First-principles data

PET-MAD-S 1.6 (machine-learned potential) run on intermetallic RuIrAgMo in P3m1, No. 156 finished: bulk modulus = 208 GPa